| formula | symmetry | case | theory | ionization energy [eV] |
|---|---|---|---|---|
| BaMgS2 | Pnma | (100) surface, 14.3 Å film | hybrid DFT (HSE06) | 5.59 |